Simulation summary

[phonons at Γ and the response to a field (r2SCAN+rVV10)] W7MoSe16 in P-6m2: static permittivity, as AMSET was given it = 12.0, polar phonon's effective energy = 34 meV
[r²SCAN] ZrPd6Cu in P4/mmm: formation energy = -0.5 eV/atom
[r2SCAN+rVV10] Bi3NbO7 in P-1, (001) surface: ionization energy = 6.0 eV
[Boltzmann equation in the hybrid HSE06, with Hg's mass set to 50] HgGd2O4 in C2/m, no. 12, temperature: 300, mass of: Hg, mass: 50.0 (remark: without scattering by spins): lattice thermal conductivity along b at 300 K by the Boltzmann equation in HSE06, with one element's mass changed = 5.73 W/(m K), lattice thermal conductivity along c at 300 K by the Boltzmann equation in HSE06, with one element's mass changed = 4.60 W/(m K)
[perturbation theory (r2SCAN)] MgCdSe2 in Pna21, temperature: 900, bands: hse06, carriers: electrons, doping: 19: electronic permittivity, as AMSET was given it = 5.1
[r2SCANh] GaGeO3 in P-31m: theoretical band gap = 3.9 eV
[r2SCAN+rVV10] GaLa3Te6(111) surface in Cmc21, no. 36: surface energy = 0.6 J/m2
[r²SCAN] Zr4GeTe3 in Pm-3m, no. 221: formation energy = -0.7 eV/atom
[r2SCAN+rVV10] In3Ru in P42/mnm, no. 136: bulk modulus = 99 GPa
[r2SCAN with the coupling to phonons] Sc4LiO5 in I4/m, no. 87: Sommerfeld coefficient γ in r2SCAN = 9.86 mJ/(mol K²)
[r²SCAN] GaTi3N(130) surface in Cmcm, no. 63: work function = 4.0 eV
[HSE06] BiSr4NTe in I4mm, no. 107: highest vibration at Γ, without the longitudinal shift, in HSE06 = 323 cm⁻¹, strength of the strongest infrared line in HSE06 = 2491 km/mol per formula unit, strength per volume of all the infrared lines in HSE06 = 19.11 km/mol per Å³, share of the strongest infrared line in the strength of all, in HSE06 = 59 %, frequency of the strongest infrared line in HSE06 = 301 cm⁻¹
[r²SCAN] scheelite HfGeO4: shear modulus = 104 GPa, Young's modulus = 272 GPa
[r2SCAN+U] AlFeTeO6(10-12) surface in P-31c, no. 163: surface energy = 1.2 J/m2
[Boltzmann equation in r2SCAN, with Hg's mass set to 65.4] AlHg2CuTe4 in I-42m, no. 121, temperature: 300, grain: 20, mass of: Hg, mass: 65.4: mean lattice thermal conductivity in grains of 20 nm at 300 K by the Boltzmann equation in r2SCAN, with one element's mass changed = 0.90 W/(m K)
[r²SCAN] Ga6Zn6Ag in Immm, no. 71: formation energy = 0.1 eV/atom
[r2SCAN+rVV10] Sc2Se3 in Pnma, no. 62: theoretical band gap = 1.3 eV; vs experiment: Sc2Se3 (Fddd): band gap = 2.13 eV
[perturbation theory (r2SCAN)] Al2Te2Se in Imm2, no. 44: electronic permittivity, as AMSET was given it = 6.4
[r²SCAN] Fe2La2Te5(010) surface in Cmc21, no. 36: surface energy = 0.3 J/m2
[Boltzmann equation in r2SCAN+rVV10] Hg4Te3Se in Pmn21: mean width of the phonons, as a share of their frequency, at 300 K by the Boltzmann equation in r2SCAN = 17.52 %
[Boltzmann equation in r2SCAN+rVV10] BeZnTe2 in I-42d, no. 122, temperature: 300: mean lattice thermal conductivity in r2SCAN with dispersion forces at 300 K = 16.71 W/(m K), lattice thermal conductivity in its worst direction at 300 K by the Boltzmann equation in r2SCAN = 15.89 W/(m K), ratio of the best direction's lattice thermal conductivity to the worst's at 300 K by the Boltzmann equation in r2SCAN = 1.08, mean width of the phonons, as a share of their frequency, at 300 K by the Boltzmann equation in r2SCAN = 0.51 %, share of the lattice thermal conductivity that is tunnelling between modes at 300 K by the Boltzmann equation in r2SCAN = 0.86 %
[Meep, on r2SCAN+rVV10] SnLa3Te2 in C2/c, no. 15: wire-grid extinction ratio at 248 nm = 29.2 dB, wire-grid transmittance at 248 nm = 45 %
[r2SCAN+rVV10] Na8Cd in I4/mmm, (411) surface: surface energy = 0.3 J/m2
[r²SCAN] CdSc2N in Pmmn, no. 59: share of the positive part of the expansion at 300 K that modes with a negative Grüneisen parameter cancel, by r2SCAN = 0.00 %, mean linear thermal expansion at 300 K in the full quasi-harmonic approximation by r2SCAN = 11.8 10⁻⁶/K